Calculated properties

Y3Mn4Sn4 (Immm)
functional: HSE06
remark: doubtful: it includes the strain energy of another functional's geometry
formation energy from the elements: -0.5 eV atom⁻¹

orthorhombic GdSeO3Cl (010) surface (No. 62), t_film = 10.5 Å
functional: HISS
electron affinity (EA): 2.3 eV

B20 cobalt monosilicide, Rh dopant on a Si site, 1 out of 16
functional: HSE06
remark: doubtful: it includes the strain energy of another functional's geometry
substitution energy: 2.6 eV

monoclinic LiSnBr3 (010) surface (No. 11), t_film = 4.3 Å
functional: PBEsol
ionisation energy: 6.2 eV

orthorhombic LaGaOSe2 (No. 29), Ge dopant on a Ga site, 1 out of 8
functional: DD-r2SCANH
calculated gap between the highest occupied and lowest unoccupied levels: 1.187 eV
M_tot per cell: 1 Bohr magnetons
maximum local spin moment: 0.178 Bohr magnetons

orthorhombic PrNiGe2 (No. 63)
functional: PET-OMat-S (machine-learned potential)
formation energy from the elements: -0.8 eV atom⁻¹

orthorhombic RbH2SeI (No. 51), Na dopant on a Rb site, 1 out of 8
functional: PBEsol
remark: doubtful: it relaxed to a cell whose proportions differ from the given one's by over 8%
substitution energy: 0.7 eV

Pd4Cu3Sn2 (C2/m)
functional: LDA
near-Fermi-level density of states (DOS, window half-width ≈ 0.4 eV): 0.322 states/eV per atom

monoclinic InClBr2 (No. 5), neutral Cl on the Br site (site 1 of 2), 32 atoms per supercell
functional: r2SCAN+D3(BJ)
calculated largest gap near E_F: 3.278 eV
calculated gap between the highest occupied and lowest unoccupied levels: 3.278 eV

tetragonal Ti4CoSn (No. 124)
functional: r²SCAN
near-Fermi-level density of states (DOS, window half-width ≈ 0.4 eV): 1.195 states/eV per atom

tetragonal Na2MgSnSe4 (100) surface (No. 82), t_film = 6.9 Å
functional: HISS
electron affinity (EA): 3.6 eV

monoclinic Hf3NbPt4Ge4 (No. 6)
functional: r²SCAN
theoretical density: 14.22 g/cm^3
mean NN distance: 2.571 Å
length of lattice vector a: 6.566 Å
lattice parameter b: 3.961 Å
lattice parameter c: 7.632 Å
conventional-cell β: 90.21 deg

monoclinic Ni3Si4 (010) surface (No. 12), t_film = 3.6 Å
functional: HSE06
work function Φ: 4.9 eV

orthorhombic TiNiSi
functional: OFR2
near-Fermi-level density of states (DOS, window half-width ≈ 0.4 eV): 0.521 states/eV per atom

orthorhombic PtGeS (No. 29)
functional: HSEsol
calculated lowest direct bandgap: 1.938 eV

monoclinic Sc3SbSe2 (No. 15)
functional: r²SCAN
near-Fermi-level density of states (DOS, window half-width ≈ 0.4 eV): 0.534 states/eV per atom

tetragonal BaBiS2F (100) surface (No. 129), t_film = 4.2 Å
functional: vdW-DF3-opt1
electron affinity (EA): 4.5 eV

tetragonal Cd4AsSe2I (100) surface (No. 121), t_film = 12.4 Å
functional: LDA
electron affinity (EA): 4.4 eV

TiVC (I41md), (110) surface, 4.3 Å film
functional: vdW-DF-cx
remark: doubtful: it includes the strain energy of another functional's geometry
surface formation energy: 2.5 J/m2

tetragonal cadmium indate (CdIn2O4) (No. 141), Cu dopant on a Cd site, 1 out of 4
functional: Hartree-Fock
calculated largest gap near E_F: 10.67 eV
calculated gap between the highest occupied and lowest unoccupied levels: 10.67 eV

monoclinic ZrTa5Ru8Ga2 (No. 10)
functional: PBEsol
near-Fermi-level density of states (DOS, window half-width ≈ 0.4 eV): 0.697 states/eV per atom
mixing enthalpy with respect to R-3m Zr3Ru4Ga and R-3m Ta3Ru4Ga: -5.334 meV per atom

orthorhombic BaCdS2 (No. 62), neutral vacancy on the S sublattice (6-fold site), 32 atoms per supercell
functional: PBEsol
maximum change in position of a host atom: 0.589 Å

tetragonal ordered W0.5Mo0.5Pt2 (110) surface (No. 123), t_film = 7.8 Å
functional: rev-vdW-DF2
work function Φ: 5.2 eV

LaRhPdP2, slab cut parallel to the (100) plane, approximately 8 Å thick, indexed in the unit cell of the ordered structure
functional: HSE06
calculated band gap E_g: 0.0 eV

orthorhombic MgLa2 (100) surface (No. 63), t_film = 3.8 Å
functional: PET-OMat-S (machine-learned potential)
surface formation energy: 0.8 J/m2

monoclinic MgIn2Ru3Co6C3 (No. 12)
functional: PBEsol+DMFT
max. long-lived d moment (PM state): 0.500 Bohr magnetons
highest instantaneous on-site magnetic moment of the d electrons: 1.483 Bohr magnetons
quasiparticle mass enhancement: 1.902

orthorhombic ordered In0.4Ga0.6As0.4Sb0.6 (010) surface (No. 44), t_film = 8.6 Å
functional: r²SCAN
ionisation energy: 4.7 eV

monoclinic Pd3Sn4 (No. 12)
functional: r²SCAN
near-Fermi-level density of states (DOS, window half-width ≈ 0.4 eV): 0.334 states/eV per atom

BaSrIn2Al2Te8 (P422)
functional: HSE06
volume: 37 Å³ per atom

BaSiF6 (Fm-3m), (001) surface, 12.8 Å film
functional: r2SCAN+D4+SOC
ionisation energy: 8.6 eV

monoclinic CuAsF5 (No. 15), O dopant on a F site (next to 1 As), 1 out of 20
functional: r2SCAN+D3(BJ)-ATM
remark: not the ground state
calculated largest gap near E_F: 2.623 eV
calculated gap between the highest occupied and lowest unoccupied levels: 0.668 eV

monoclinic Ga4Al3N7 (No. 8), Mn dopant on an Al site (site 2 of 3), doped with 16.7% manganese
functional: LDA
M_tot per cell: 4 Bohr magnetons
maximum local spin moment: 3.322 Bohr magnetons